First-principles data

r²SCAN+rVV10 gives an isolated slab with 6 metal-atom layers built from bulk non-polar Pbcn HfO2 in the (100) orientation (indexed on a 4.9 × 5.7 × 5.2 Å cell, with 2 H2O taken up on each face per 30 Å² cell) (remark: not checked against measurements) an ECoN in cation layer 1 from the surface (mean of both sides) of 5.8, an ECoN in cation layer 2 from the surface (mean of both sides) of 5.9 and an ECoN in cation layer 3 from the surface (mean of both sides) of 5.9.
r²SCAN+rVV10 predicts that a free-standing (110) film of 2 cation layers cut from tetragonal (P42/nmc) Hf0.5Zr0.5O2 (indexed on a 3.6 × 3.6 × 5.2 Å cell, Hf and Zr in alternate planes, bare, held to its symmetry) (remark: not checked against measurements; keeps its phase only while its symmetry is held) has an ECoN in cation layer 1 from the surface (mean of both sides) of 4.8.
r²SCAN+rVV10 predicts that an isolated slab with 8 metal-atom layers built from bulk non-polar Pbcn ZrO2 in the (101) orientation (indexed on a 5.0 × 5.6 × 5.2 Å cell, bare) (remark: not checked against measurements; the Pbcn crystal isn't quite a minimum; the film left that phase as it relaxed, and what it became depends on the search) has an ECoN in cation layer 1 from the surface (mean of both sides) of 5.5, an ECoN in cation layer 2 from the surface (mean of both sides) of 6.3, an ECoN in cation layer 3 from the surface (mean of both sides) of 6.0 and an ECoN in cation layer 4 from the surface (mean of both sides) of 6.1.
r²SCAN+rVV10 gives a free-standing brookite TiO2(100) slab with 6 cation layers (indexed on a 9.2 × 5.4 × 5.1 Å cell, with 1 × (3 O replaced by 2 N) on each face per 28 Å² cell) (remark: not checked against measurements) an ECoN in cation layer 1 from the surface (mean of both sides) of 4.0, an ECoN in cation layer 2 from the surface (mean of both sides) of 5.7 and an ECoN in cation layer 3 from the surface (mean of both sides) of 5.65.